DFT results

At the r2SCAN level, a neutral Ga vacancy (next to 3 Se and 1 Te) in Cu3Ga3Se2Te4 in Cc (24-atom cell) shows a mean outward shift of the defect site's first shell of neighbours of -0.022 Å and a largest shift of a host atom of 0.171 Å.

At the PBEsol level, a Bi-for-Ge substitution (BiGe) in Ti<sub>2</sub>Hf<sub>3</sub>Ge<sub>3</sub> in P6<sub>3</sub>/mcm (1 in 12) shows a density of states within about 0.4 eV of the Fermi level of 0.594 states/eV per atom.

According to SevenNet-l3i5 (machine-learned potential), a neutral Hf vacancy in Hf2RuZn in P4/mmm (32-atom cell, from the pure elements) has a formation energy of 2.12 eV.

According to r2SCAN, Ga<sub>3</sub>Zn<sub>4</sub>Ca<sub>2</sub>Si in P-4m2 (remark: doubtful) has a density of states within about 0.4 eV of the Fermi level of 0.284 states/eV per atom.